Q: What does r2SCAN+rVV10, from the optical spectrum give for tetragonal Cu2Ge2Tm (space group I4/mmm)?
A: The plasma energy of the free electrons is 4.77 eV.

Task: estimate the r2SCAN, from the optical spectrum result for ThCoSn (space group P-62m).
Answer: plasma energy of the free electrons 2.12 eV

Q: What does r2SCAN+rVV10, from the optical spectrum give for orthorhombic AlMo3Nb3Sn (space group Pmm2)?
A: The plasma energy of the free electrons is 2.39 eV.

Q: What does r2SCAN, from the optical spectrum give for orthorhombic CdOZr3 (space group Cmcm)?
A: The plasma energy of the free electrons is 3.20 eV.

Task: estimate the r2SCAN+rVV10, from the optical spectrum result for tetragonal Fe2Si2Th (space group I4/mmm).
Answer: plasma energy of the free electrons 2.03 eV

Task: estimate the r2SCAN, from the optical spectrum result for trigonal Nb2TaTe8V (space group P-3m1).
Answer: plasma energy of the free electrons 3.02 eV

Task: estimate the r2SCAN, from the optical spectrum result for hexagonal AlN2Y3 (space group P6_3/mmc).
Answer: plasma energy of the free electrons 3.67 eV

Task: estimate the r2SCAN, from the optical spectrum result for antiperovskite Mn4N.
Answer: plasma energy of the free electrons 3.26 eV

Task: estimate the r2SCAN, from the optical spectrum result for cubic C3K5N6 (space group Im-3m).
Answer: plasma energy of the free electrons 0.90 eV

Task: estimate the r2SCAN, from the optical spectrum result for hexagonal CuLaSi (space group P6_3/mmc).
Answer: plasma energy of the free electrons 2.38 eV

Task: estimate the r2SCAN+rVV10, from the optical spectrum result for trigonal AgSe3Sn2 (space group P-3m1).
Answer: plasma energy of the free electrons 4.25 eV

Q: What does r2SCAN, from the optical spectrum give for hexagonal Bi2MnZr6 (space group P-62m)?
A: The plasma energy of the free electrons is 1.98 eV.

Task: estimate the r2SCAN+rVV10, from the optical spectrum result for monoclinic Hg4In5Te (space group C2/m).
Answer: plasma energy of the free electrons 6.25 eV

Q: What does r2SCAN, from the optical spectrum give for TiNiSi-type MnNiSi?
A: The plasma energy of the free electrons is 2.99 eV.

Q: What does r2SCAN, from the optical spectrum give for La2SI2 (space group R-3m)?
A: The plasma energy of the free electrons is 1.59 eV.

Q: What does r2SCAN, from the optical spectrum give for orthorhombic Ni2Sc6Si (space group Immm)?
A: The plasma energy of the free electrons is 1.50 eV.

Q: What does r2SCAN, from the optical spectrum give for rhombohedral ordered Hf0.5Ti0.5N (space group R-3m)?
A: The plasma energy of the free electrons is 7.12 eV.

Q: What does r2SCAN+rVV10, from the optical spectrum give for Ti2NbBi (space group P4/mmm)?
A: The plasma energy of the free electrons is 3.86 eV.

Task: estimate the r2SCAN, from the optical spectrum result for Ti5In2Sn (space group I4/mmm).
Answer: plasma energy of the free electrons 2.00 eV

Q: What does r2SCAN+rVV10, from the optical spectrum give for orthorhombic BiInSn (space group Pnma)?
A: The plasma energy of the free electrons is 6.13 eV.

Task: estimate the r2SCAN, from the optical spectrum result for orthorhombic CoSi2Tm (space group Cmcm).
Answer: plasma energy of the free electrons 4.87 eV

Q: What does r2SCAN, from the optical spectrum give for rhombohedral Ca2GaRh3 (space group R-3m)?
A: The plasma energy of the free electrons is 3.93 eV.

Q: What does r2SCAN+rVV10, from the optical spectrum give for Ti2GaN (space group P63/mmc)?
A: The plasma energy of the free electrons is 3.80 eV.

Task: estimate the r2SCAN, from the optical spectrum result for YRhGe2 (space group Cmcm).
Answer: plasma energy of the free electrons 5.16 eV

Q: What does r2SCAN, from the optical spectrum give for Sc2Ni6C (space group P4/mmm)?
A: The plasma energy of the free electrons is 2.81 eV.

Task: estimate the r2SCAN, from the optical spectrum result for tetragonal InScZr2 (space group I4/mmm).
Answer: plasma energy of the free electrons 3.36 eV

Task: estimate the r2SCAN, from the optical spectrum result for cubic Ga5MgO8 (space group F-43m).
Answer: plasma energy of the free electrons 2.84 eV

Task: estimate the r2SCAN+rVV10, from the optical spectrum result for orthorhombic Cd4Na3 (space group Immm).
Answer: plasma energy of the free electrons 6.35 eV

Q: What does r2SCAN+rVV10, from the optical spectrum give for monoclinic Ag3BiSe4 (space group C2/m)?
A: The plasma energy of the free electrons is 3.61 eV.

Task: estimate the r2SCAN, from the optical spectrum result for orthorhombic Ni2Si (space group Pnma).
Answer: plasma energy of the free electrons 4.42 eV
Experiment gives it a plasma energy of 2.4 eV (optical).

Q: What does r2SCAN, from the optical spectrum give for tetragonal Fe7Ni5 (space group P4/mmm)?
A: The plasma energy of the free electrons is 6.76 eV.

Q: What does r2SCAN, from the optical spectrum give for tetragonal Bi4Sc5Te (space group I4/m)?
A: The plasma energy of the free electrons is 3.05 eV.